Q: What does r2SCAN give for the 193Ir Mössbauer spectrum of Ir2 La1 Nb1 Ta1 (I4̄m2)?
A: The quadrupole splitting (Ir) is -3.27 mm/s, the field gradient Vzz (Ir) is -21.1 ×10²¹ V/m² and the field gradient's asymmetry (Ir) is 0.18.

Q: What does r2SCAN give for the 197Au Mössbauer spectrum of Au1 Ba5 Rh1 (C2/c)?
A: The quadrupole splitting (Au) is -3.17 mm/s, the field gradient Vzz (Au) is -29.6 ×10²¹ V/m² and the field gradient's asymmetry (Au) is 0.24.

Task: estimate the r2SCAN result for the 193Ir Mössbauer spectrum of C1 Ir6 Sc2 (Fm3̄m).
Answer: quadrupole splitting (Ir) -0.55 mm/s, field gradient Vzz (Ir) -3.57 ×10²¹ V/m² and field gradient's asymmetry (Ir) 0.00

Q: What does r2SCAN give for the 193Ir Mössbauer spectrum of Ga6 Ir1 Ru5 (Immm)?
A: The quadrupole splitting (Ir) is -0.29 mm/s, the field gradient Vzz (Ir) is -1.68 ×10²¹ V/m² and the field gradient's asymmetry (Ir) is 0.84.

Q: What does r2SCAN give for the 197Au Mössbauer spectrum of Au1 Cu4 Zn8 (I4/mmm)?
A: The quadrupole splitting (Au) is -0.15 mm/s, the field gradient Vzz (Au) is -1.38 ×10²¹ V/m² and the field gradient's asymmetry (Au) is 0.00.

Task: estimate the r2SCAN result for the 197Au Mössbauer spectrum of Au1 Cu1 Se2 Te2 (P2/c).
Answer: quadrupole splitting (Au) 2.33 mm/s, field gradient Vzz (Au) 21.7 ×10²¹ V/m² and field gradient's asymmetry (Au) 0.30

Task: estimate the r2SCAN result for the 197Au Mössbauer spectrum of BaAg2AuIn (Imm2).
Answer: quadrupole splitting (Au) -1.93 mm/s, field gradient Vzz (Au) -16.8 ×10²¹ V/m² and field gradient's asymmetry (Au) 0.72

Task: estimate the r2SCAN result for the 197Au Mössbauer spectrum of Au1 Cu15 Zn4 (P4/mmm).
Answer: quadrupole splitting (Au) -0.07 mm/s